Simulation summary

At the r²SCAN level, an O atom (bonded to 1 In and 2 Ga; 2.68 Å from the defect) at an O vacancy holding one H (charge +1; as H on metal; the missing O was bonded to 1 In, 1 Ga and 2 Zn; nearest metals Zn at 1.7 Å, Zn at 1.8 Å, Ga at 2.1 Å, In at 3.0 Å and Zn at 3.2 Å) in a-InGaZnO<sub>4</sub> (cooling rate 3 K/ps) (remark: not checked against measurements; a learned potential made the glass; includes a lasting rearrangement of the glass; without the cell's charged background, about 0.2 eV higher per unit of positive charge; with the core hole its sign may differ) shows an initial-state O 1s core-level binding energy shift relative to the O average in the defect-free film of 0.17 eV and an O 1s binding energy shift without final-state effects, relative to the same atom in the absence of the defect of -0.09 eV.